DFT results

amorphous InGaZnO4 of low density (5.24 g/cm³), In atom (neighbours O at 2.12, 2.18, 2.19, 2.28 and 2.50 Å; H at 1.83 Å; nearest metal Ga at 2.92 Å; 1.83 Å from the defect) at interstitial H (charge -1; as H on metal; nearest metals In at 1.8 Å, Zn at 2.0 Å, Zn at 2.4 Å, Zn at 2.5 Å and In at 3.2 Å) by r2SCAN ΔSCF (remark: not checked against measurements; a learned potential made the glass; usually not the lowest form at this charge; without the cell's charged background, about 0.2 eV higher per unit of positive charge) → core-level In 3d binding-energy shift (relative to its element's mean in the defect-free film) -0.29 eV
In2O3 in the amorphous state, In atom (neighbours O at 2.11, 2.15, 2.17, 2.21 and 2.25 Å; H at 1.93 Å; nearest metal In at 3.23 Å; 1.93 Å from the defect) at an O vacancy holding two H (charge +2; as one H on metal and a hydroxyl; the missing O was bonded to 4 In; nearest metals In at 1.9 Å, In at 2.2 Å, In at 2.3 Å, In at 2.5 Å and In at 3.7 Å) by HSE06 ΔSCF on r2SCAN geometries (remark: not checked against measurements; a learned potential made the glass; without the cell's charged background, about 0.2 eV higher per unit of positive charge) → core-level In 3d binding-energy shift (relative to its element's mean in the defect-free film) 0.06 eV
amorphous oxide with a metal composition of In:Ga:Zn = 1:2:1, In atom (with a share of the trapped electrons; neighbours O at 2.17, 2.22, 2.35 and 2.37 Å; nearest metal Ga at 2.65 Å; 4.55 Å from the defect) at interstitial H (charge -1; as a hydroxyl; nearest metals Ga at 2.3 Å, Zn at 2.3 Å, In at 2.6 Å, Ga at 2.8 Å and Ga at 3.0 Å) by LAK ΔSCF on r2SCAN geometries (remark: not checked against measurements; a learned potential made the glass; it may ionize in a larger cell; metals trap two of the electrons, and in HSE06 such forms are almost never as stable as charge +1; without the cell's charged background, about 0.2 eV higher per unit of positive charge) → core-level In 3d binding-energy shift (relative to its element's mean in the defect-free film) -0.66 eV